Computed values

formula  system  method  remark  result
layered hexagonal (held flat) AlN with Lu on 8.33% of the cation sites  clamped to the wurtzite phase's (0001) plane at -3% biaxial strain, one quasi-random Al44Lu4N48 cell  DFT (LDA)  not checked against measurements  unit-cell parameter a 3.045 angstrom; unit-cell dimension along the c axis 4.602 angstrom
Sn at the [1-210](10-12) STGB in hcp Ru (tilt axis [1-210], boundary plane (10-12))  one solute atom per 0.69 nm²  DFT (r2SCAN)  only its sign was checked against measurements  Rice-Wang strengthening energy per solute atom (positive = strengthening, negative = embrittling), solute left at its as-cleaved site -0.95 eV; change in ideal work of separation per area, solute remaining where cleavage leaves it -0.22 J m-2
MoSi2  (3 2 -1) face, C11b structure, unreconstructed, vicinal to (110), third lowest-energy edge termination in PBEsol at midway chemical potentials, whose least coordinated atom is Mo with 5 neighbours, with 1 fewer Si atom per period than the crystal and its terraces would have  r²SCAN+rVV10 on rescaled PBEsol geometries  not checked against measurements  surface energy per unit area (chemical potentials midway between the pure elements' limits) 3.06 J m-2
amorphous SiO2 with 4.1 Si-CH3 per nm²  C atom (in C7H6O; bonded to H, O and C, and to C of the surface) of reacted benzaldehyde (turned into C8H9O (with CH3 from the slab, on Si)), coverage 0.69 per nm²  HSE06 ΔSCF on r²SCAN+rVV10 geometries  not checked against measurements; one small patch, and a learned potential made the glass; other products may be lower  core-level C 1s binding-energy shift (relative to C bonded to H, O and C in gaseous benzaldehyde) -2.02 eV